First-principles data

Task: estimate the DFT-PBEsol result for CaCu5-type LaCo5 [P6/mmm, no. 191] (+1.6% biaxial strain in the (11-20) plane).
Answer: strain normal to the (11-20) plane -2.063 %

Q: What does DFT-PBEsol give for In5P2Sb3 [R3m, no. 160] (-1.5% biaxial strain in the (11-20) plane)?
A: The strain normal to the (11-20) plane is 1.209 %.